DFT results

Task: estimate the DFT (PBEsol) result for the (110) surface of Hf2ZrN (Pnna) (9.4 Å film).
Answer: electronic density of states near the Fermi level (within about 0.2 eV) 0.828 states/eV per atom

Task: estimate the HSE06 hybrid DFT result for the Hf2ZrTaSi2 (110) surface (Fmm2) (thickness t = 8.9 Å).
Answer: electronic density of states near the Fermi level (within about 0.2 eV) 0.657 states/eV per atom

Q: What does vdW-DF2 give for IrAl3 (Cmcm)?
A: The electronic density of states near the Fermi level (within about 0.2 eV) is 0.218 states/eV per atom.

Q: What does DFT (PBEsol) give for a (001)-oriented slab of Pd3AuSn (thickness t ≈ 9 Å (ordered-cell indices), Ag substitution at the outermost Sn sites)?
A: The electronic density of states near the Fermi level (within about 0.2 eV) is 0.466 states/eV per atom.

Task: estimate the r2SCAN+rVV10 result for the Mg2NiCu (110) surface (Fm-3m) (thickness t = 6.5 Å).
Answer: electronic density of states near the Fermi level (within about 0.2 eV) 0.502 states/eV per atom

Q: What does r2SCAN meta-GGA give for the Ru2CoCuAl2 (110) surface (P4/mmm) (thickness t = 8.2 Å)?
A: The electronic density of states near the Fermi level (within about 0.2 eV) is 0.927 states/eV per atom.

Q: What does DFT-LDA give for a sheet of TaMo3S4Se4 (Pm) (2 layers)?
A: The electronic density of states near the Fermi level (within about 0.2 eV) is 0.328 states/eV per atom.

Q: What does r2SCAN meta-GGA give for the SrPt2GaAl (100) surface (I-4m2) (thickness t = 4.2 Å) (remark: doubtful)?
A: The electronic density of states near the Fermi level (within about 0.2 eV) is 0.611 states/eV per atom.